At the DFT (PBEsol) level, FeSrCaBaO6 (I-4, #82) (remark: doubtful: the reference from which the result counts may be unsound) shows an energy of mixing from Ba2SrFeO6 and Ca2SrFeO6 in the I4/m structure of 12.27 meV/atom.
At the r2SCAN meta-GGA level, a neutral oxygen vacancy defect (VO) (site 3 of 7) in Nb3Bi4LiO14 (C2/c, #15) (44-atom cell, from the pure elements) (remark: doubtful: the cell isn't fully relaxed) shows a formation energy of 4.59 eV.
According to SevenNet-0 (machine-learned potential), a neutral Br vacancy (site 1 of 2) in Rb4AuBr3 (Cmmm) (32-atom cell, from the pure elements) has a formation energy of 2.67 eV.
At the r2SCAN meta-GGA level, the (101) surface of Ag6Al (I4/mmm) (8.7 Å film) shows a work function of 4.14 eV.
According to mTASK, an ultrathin sheet of Mo3S2SeTe3 (Cm, #8) (1 layer) (remark: doubtful) has an electron affinity of 3.89 eV.
According to BLYP, NaLiS2 (I-4m2) has an electron effective mass of 0.58 electron masses.
According to r2SCAN meta-GGA, Pd6MnV2 (C2/m, #12) has a density of states within about 0.2 eV of the Fermi level of 0.851 states/eV per atom, a spin polarisation near the Fermi level of 17.18 % and a largest spin moment on one atom of 4.083 μB.
At the DFT (PBEsol) level, WNb2Si3Ge3 (C2, #5) shows a volume of 14.8 Å³ per atom.